Calculated properties

Mn replacing Si at the Σ = 9 (221)[1-10] symmetrical tilt grain boundary in C1 (fluorite) CoSi2, 0.79 solute atoms per nm² by DFT-r2SCAN -> shortest manganese-silicon distance 2.39 Å, shortest manganese-cobalt distance 2.60 Å, Bader partial charge on the Mn solute 0.59 e, expansion normal to the boundary relative to the clean boundary -0.03 Å